{"formula": "Sr3BiVO8", "sg": "R3m", "xc": "r2SCAN meta-GGA", "ΔE_f [eV per atom]": -2.48}
{"formula": "GaMgRh2", "sg": "Fm-3m, No. 225", "xc": "r2SCAN meta-GGA", "ρ [g/cm3]": 8.97, "energy relative to the most stable decomposition products [meV atom⁻¹]": -16, "cohesive energy (E_coh) [eV per atom]": 4.59, "density of states at the Fermi level [per eV per atom]": 0.28}
{"formula": "NiPd2AlSi2", "sg": "Pnma", "xc": "r2SCAN meta-GGA", "magnetic moment [Bohr magnetons per atom]": 0.00}
{"formula": "Ga3Mo2", "sg": "P4/mbm, No. 127", "xc": "r2SCAN meta-GGA", "ρ [g/cm3]": 8.82, "energy relative to the most stable decomposition products [meV atom⁻¹]": 297, "cohesive energy (E_coh) [eV per atom]": 3.83, "density of states at the Fermi level [per eV per atom]": 0.71}
{"formula": "O8Pb5", "sg": "C2/m, No. 12", "xc": "r2SCAN meta-GGA", "volume [Å³ per atom]": 16.9}
{"formula": "GaIrV2O8", "sg": "Pnnm", "case": "(121) surface", "xc": "r2SCAN+U", "E_ad of H2O on a metal(loid) cation [eV]": -1.54, "E_ad of NH3 on a metal(loid) cation [eV]": -2.37, "E_ads(H2O) − E_ads(NH3) on a metal or metalloid ion [eV]": 0.84}
{"formula": "B8 MgTe", "case": "magnesium-site lithium (LiMg)", "xc": "the study of a defect (r2SCAN+rVV10, against HSE06's band edges)", "defect formation energy (DFE) with E_F at the center of the band gap, under defect-favoring growth conditions [eV]": 0.02}
{"formula": "Al4As4PdZn", "sg": "I-4, No. 82", "xc": "HSE06 hybrid DFT", "computed band gap [eV]": 1.48}
{"formula": "K2Nb5O8", "sg": "P4mm, No. 99", "case": "(0 0 1)-oriented surface", "xc": "r2SCAN meta-GGA", "surface formation energy [J/m2]": 0.55}
{"formula": "Hf4N11ScTi4", "sg": "P-1, No. 2", "case": "helium at an interstitial site (He_i)", "xc": "r2SCAN meta-GGA", "binding energy E_b of one inserted He atom [eV]": -0.83, "relaxation volume Ω_rel of an interstitial helium atom [Å^3]": 5.9, "net spin moment change of the simulation cell after inserting one helium atom [μB]": 0.00}
{"formula": "AgAuBeO4", "sg": "P4/nmm, No. 129", "xc": "r2SCAN+rVV10", "volume [Å³ per atom]": 11.9}
{"formula": "O2Se", "sg": "Ama2, No. 40", "xc": "r2SCAN meta-GGA", "ρ [g/cm3]": 4.16, "energy relative to the most stable decomposition products [meV atom⁻¹]": 11, "cohesive energy (E_coh) [eV per atom]": 3.43, "lab value": "O2Se (downeyite, P42/mbc): density = 4.15 g/cm³"}
{"formula": "AlO3Y perovskite", "case": "potassium at an interstitial site (K_i)", "xc": "r2SCAN, against HSE06's band edges", "donor ionization energy [eV]": 2.21, "deepest defect level measured from the nearest band edge [eV]": 2.21}
{"formula": "C5Ti3V3", "sg": "Cm, No. 8", "xc": "r2SCAN meta-GGA", "magnetic moment [Bohr magnetons per atom]": 0.00}
{"formula": "AlLi2Pd", "sg": "P42/mmc, No. 131", "case": "(1 1 3)-oriented surface", "xc": "r2SCAN meta-GGA", "surface formation energy [J/m2]": 1.08}
{"formula": "AuB3Hf2", "sg": "Cmcm, No. 63", "xc": "r2SCAN meta-GGA", "magnetic moment [Bohr magnetons per atom]": 0.00}